Calculated properties

crystal & space group & case & method & result \\
\hline
AlBNP & No. 156 & - & PET-OMat-S (machine-learned potential) & formation enthalpy -0.77 eV per atom \\
InN$_{7}$Sc$_{6}$ & No. 12 & neutral Sc vacancy (V$_{Sc}$) (site 1 of 3), 28-atom cell, from the pure elements & DFT (PBEsol) & energy of formation 9.61 eV \\